DFT results

[r2SCAN+rVV10] tetragonal BaCoS2: calculated VBM–CBM gap = 0.00 eV
[rev-vdW-DF2] TlPaOBr4 (space group C2/m, No. 12): calculated VBM–CBM gap = 2.07 eV
[r2SCAN0] rubidium hexafluorophosphate (RbPF6) (space group R-3, No. 148): calculated VBM–CBM gap = 11.55 eV
[r2SCAN meta-GGA] barium chromium ruthenium arsenide Ba2Cr3RuAs4 (space group C2/m, No. 12): calculated VBM–CBM gap = 0.00 eV